Formula	Space group	Case	Theory	Theoretical band-gap energy [eV]	experiment
Zr3HfO8	Amm2	+1.5% biaxial strain in the (001) plane	revPBE	3.89	-
beta-quartz SiO2	-	(10-10)-plane biaxial strain: +2.4%, cell clamped out of plane	HSE06@PBE	7.27	unstrained SiO2 (quartz, P3121): band gap 9.0 eV (approximate)
ordered Hf0.5Zr0.5Cl4	P2, no. 3	under biaxial strain of -1% in the (100) plane	HSE06@PBE	5.18	-
CsCdClI2	Pmmm, no. 47	under biaxial strain of +1% in the (010) plane	HSE06@PBE	2.52	-
CrNbF6	I4/mmm, no. 139	under biaxial strain of +3% in the (001) plane	PBE+U	0.26	-
LuScO3	P3m1, no. 156	-	HSEsol	5.31	-
ordered Sn0.25Si0.75O2	R3m, no. 160	-	DFT-PBEsol	3.34	-
FePO4-II	-	FM spin arrangement	rSCAN	0.50	-